Computed values

[r2SCAN+rVV10] non-crystalline SiO2 with free OH at an areal density of 1.4 nm⁻², etch step (*O)3Si(OH) + HF(g) + H2O(g) → (*O)2SiF(OH) + *OH + H2O(g) (HF breaking the Si-O back bond, with H2O as the proton's relay), initial coordination shell of the reacting Si: 4 O at 1.62, 1.64, 1.64 and 1.66 Å, scissile bond 1.66 Å, supercell area 1.45 nm² (remark: one patch of a glass that a learned potential made; one site of one small amorphous model; the surface is metastable, as it has a lower form): calculated initial thin-slab band gap including surface states = 5.78 eV, calculated gap between the highest occupied and lowest unoccupied levels of the thin slab, surface states included, after the step and loss of any gaseous product = 6.00 eV
[HSE06-D3(BJ)//r2SCAN+rVV10] Si0.5Ge0.5(100)-(2×1), with one H on each dimer atom, etch step (*Ge)2(*SiH)Ge• + CCl4(g) → (*Ge)2(*SiH)GeCl + CCl3(g) (the dangling bond taking Cl from CCl4), 1.22 nm² cell (remark: its k-points omit Γ, so the gap may be too wide; one random arrangement of the alloy): calculated initial thin-slab band gap including surface states = 1.24 eV, vacuum-referenced highest occupied eigenvalue of the slab prior to the step = -5.15 eV, vacuum-aligned LUMO level of the starting slab = -3.92 eV, calculated Eg of the thin slab at the TS, surface states included = 1.05 eV, calculated gap between the highest occupied and lowest unoccupied levels of the thin slab, surface states included, after the step and loss of any gaseous product = 2.05 eV, slab HOMO energy vs. vacuum after reaction, with any gas-phase product removed = -5.60 eV